Calculated properties

Within PBEsol, In$_{2}$SbAs (P-4m2) is found to have an energy of mixing ΔE$_{mix}$ (reference states: InSb and InAs, both in space group F-43m) of 20.81 meV per atom.